First-principles data

diamond cubic elemental silicon in Fd-3m, Sc in an interstitial position (Sc_i), ground-state structure at each charge state q / HSE (remark: the spin is unsure) / triply degenerate eigenvalue of the elastic dipole tensor (q = 0, > 0 for dilatation of the crystal) 6.6 eV